NbZn<sub>13</sub> (C2/m, monoclinic) | r²SCAN | PDOS(E<sub>F</sub>) of niobium 4d orbitals per eV per atom of Nb: 0.51 | PDOS(E<sub>F</sub>) of zinc 3d orbitals per eV per atom of Zn: 0.004
PtZnGa (Cm, monoclinic) | r²SCAN | E<sub>f</sub>: -0.5 eV atom⁻¹